| formula | space group | method | result |
|---|---|---|---|
| Zr3Ir2PtZn3 | P-62m | r2SCAN | colour CIELAB (L*) 77; colour CIELAB (a*) -6; colour CIELAB (b*) 1; colour CIELAB (C*) 6 |
| SmRh3 | P63/mmc | r2SCAN | interband ε2 (0.5 eV) 100; interband ε2 (0.75 eV) 64; interband ε2 (1 eV) 49; interband ε2 (1.25 eV) 45; interband ε2 (1.5 eV) 43; interband ε2 (2 eV) 30 |